Calculated properties

crystal, system, theory, remark, ¹⁷O QCC (C_Q) [MHz], EFG tensor asymmetry
"InGaZnO4 (amorphous, low density, 5.53 g/cm³)", "O atom (bonded to 1 Ga and 2 Zn; 3.04 Å from the defect) at an O vacancy holding one H (charge -1; as H on metal; the missing O was bonded to 1 In, 1 Ga and 2 Zn; nearest metals Ga at 1.9 Å, Zn at 2.0 Å, In at 2.2 Å, Zn at 2.7 Å and Ga at 3.5 Å)", r2SCAN, "such values missed their lab check; a learned potential made the glass; it may ionize in a larger cell; metals trap two of the electrons, and in HSE06 such forms are almost never as stable as charge +1", 4.34, 0.51